As2O3, Si_As (site 2 of 2) in a sheet, substitution level 1/8 by DFT-PBEsol → substitution energy -1.29 eV
Pd4RuTi3 in P4/mmm, Pt_Pd (next to 8 Pd, 1 Ru and 5 Ti), substitution level 1/16 by DFT (r2SCAN) → substitution energy -0.56 eV
Ag5Au5Ba2 in Pmmm, Ca_Ba (next to 12 Ag and 6 Au), substitution level 1/4 by DFT (r2SCAN) → substitution energy 0.06 eV
Cd4NaAs3 in R-3m, Hg_Cd (3-fold site), substitution level 1/16 by r²SCAN+SOC (remark: doubtful: it includes the strain energy of another functional's geometry) → substitution energy 0.34 eV
AlPd9Zr2 in P4/mmm, Hf_Zr, substitution level 1/4 by DFT-PBEsol → substitution energy -0.15 eV
Nb3Si2 in P4/mbm, Ga substituting for Nb (4-fold site), 1 in 18 by r²SCAN+SOC → substitution energy 1.18 eV
TlCl in Fm-3m, Pb_Tl, substitution level 1/16 by hybrid DFT (HSE06) (remark: doubtful: it includes the strain energy of another functional's geometry) → substitution energy 1.35 eV
C40 CrSi2, Mo_Cr, substitution level 1/9 by BLYP (remark: doubtful: it includes the strain energy of another functional's geometry) → substitution energy -0.22 eV